Calculated properties

SrMg4SO4 [C2/m]
functional: DFT (PBEsol)
formation energy per atom: -2.34 eV/atom

ZrAu2Al [Fm-3m]
functional: hybrid DFT (HSE06)
remark: doubtful: it includes the strain energy of another functional's geometry
formation energy per atom: -0.58 eV/atom

LiAg<sub>2</sub>SO<sub>4</sub>F [P-42m]
functional: MS-B86bl
formation energy per atom: -1.12 eV/atom

Hf-Co-Ag-Au compound Hf<sub>2</sub>Co<sub>4</sub>AgAu [I4/mmm]
functional: DFT (PBEsol)
formation energy per atom: -0.20 eV/atom